First-principles data

ωB97M-V/SMD//B3LYP-D4 with no outer waters run on [Ga(C6H4O2)3]3− in water, octahedral, singlet, ligand bound by 6 phenolic O; ligand, in any protonation state: catecholate finished: IAO charge on Ga = 1.18 e, mean intrinsic atomic orbital charge per catecholate ligand = -1.39 e